{"formula": "Ca-Ir-Al compound CaIr2Al10", "sg": "Cmcm, no. 63", "xc": "r2SCAN", "ρλ figure of merit along the worst transport axis [×10⁻¹⁶ Ω m²]": 45.0}
{"formula": "Sn3SbSe2", "sg": "Pnma, no. 62", "xc": "r2SCAN+rVV10", "average net Bader charge per Sn atom [e]": 0.72, "average net Bader charge per Sb atom [e]": -0.42, "average net Bader charge per Se atom [e]": -0.87}
{"formula": "C10H12MoO2S4", "sg": "P-1", "xc": "r2SCAN+rVV10", "V/N [Å³ per atom]": 12.0}
{"formula": "Sc3TaO7", "sg": "C2221", "xc": "r2SCAN", "m_h* along b [m_0]": 2.1, "hole effective mass along the a axis [m_0]": 2.2, "hole mass parallel to the c-axis [m_0]": 2.8}
{"formula": "K3HSe", "sg": "Pm-3m", "xc": "r2SCAN+rVV10", "energy above hull (E_hull) [meV/atom]": 17, "cohesive energy [eV/atom]": 2.44, "ρ [g/cc]": 2.48}
{"formula": "La-Ag-Ga compound La3AgGa2", "sg": "P4/mmm, no. 123", "xc": "r2SCAN", "lanthanum 5d occupation number per atom": 2.2, "centroid of the occupied La 5d PDOS (E_F = 0) [eV]": -1.74, "lanthanum 4f occupation number per atom": 0.2, "centroid of the occupied La 4f PDOS (E_F = 0) [eV]": -1.08, "silver 4d occupation number per atom": 9.8, "centroid of the occupied Ag 4d PDOS (E_F = 0) [eV]": -4.92}
{"formula": "C8H13ClN4O3", "sg": "C2, no. 5", "xc": "r2SCAN+rVV10", "V_zz at the Cl nucleus [×10²¹ V/m²]": 4.29, "chlorine electric field gradient (EFG) asymmetry parameter": 0.75, "unsigned quadrupole coupling constant (QCC) of Cl [MHz]": 8.48, "highest Cl NQR frequency [MHz]": 4.62}
{"formula": "ScPd4Sb", "sg": "C2/m", "xc": "HSE06", "calculated band gap [eV]": 0.00}
{"formula": "C4H7N8NaO3", "sg": "P-1, no. 2", "xc": "r2SCAN+rVV10", "stiffness coefficient c44 [GPa]": 21.9, "stiffness coefficient c55 [GPa]": 3.0, "stiffness coefficient c66 [GPa]": 4.2, "stiffness coefficient c14 [GPa]": -1.0, "stiffness coefficient c15 [GPa]": -1.4, "stiffness coefficient c16 [GPa]": 1.0}
{"formula": "nickel tin antimonide (Ni2SnSb)", "sg": "P-6m2, no. 187", "xc": "r2SCAN", "λ at the reflectance dip [nm]": 460, "reflectivity at the bottom of the spectral dip [%]": 43}
{"formula": "cobalt boride (CoB)", "sg": "Pnma, no. 62", "xc": "r2SCAN", "heat of formation [eV/atom]": -0.29}
{"formula": "Sc-Rh-Pt compound Sc2Rh3Pt3", "sg": "Pmmm, no. 47", "xc": "r2SCAN", "scandium 3d occupation number per atom": 1.8, "centroid of the occupied Sc 3d PDOS (E_F = 0) [eV]": -2.78, "rhodium 4d occupation number per atom": 8.3, "centroid of the occupied Rh 4d PDOS (E_F = 0) [eV]": -2.44, "platinum 5d occupation number per atom": 8.9, "centroid of the occupied Pt 5d PDOS (E_F = 0) [eV]": -3.60}
{"formula": "NiIrZnSn", "sg": "F-43m", "xc": "r2SCAN", "avg. Bader vol. (Ni) [Å^3]": 12.3, "avg. Bader vol. (Ir) [Å^3]": 20.1, "avg. Bader vol. (Zn) [Å^3]": 11.0, "avg. Bader vol. (Sn) [Å^3]": 14.9}
{"formula": "V-Mn-Fe compound V2MnFe", "sg": "Fm-3m, no. 225", "xc": "r2SCAN", "reflectance at a wavelength of 450 nm [%]": 48, "reflectance at a wavelength of 550 nm [%]": 49, "reflectance at a wavelength of 633 nm [%]": 51, "reflectance at a wavelength of 650 nm [%]": 51}
{"formula": "Sc-Mn-Pd compound ScMn2Pd9", "sg": "P4/mmm, no. 123", "xc": "r2SCAN", "average net Bader charge per Sc atom [e]": 1.67, "average net Bader charge per Mn atom [e]": 0.97, "average net Bader charge per Pd atom [e]": -0.40}
{"formula": "Ho-In compound Ho2In", "sg": "P6_3/mmc, no. 194", "xc": "r2SCAN", "avg. Bader vol. (Ho) [Å^3]": 21.5, "avg. Bader vol. (In) [Å^3]": 39.3}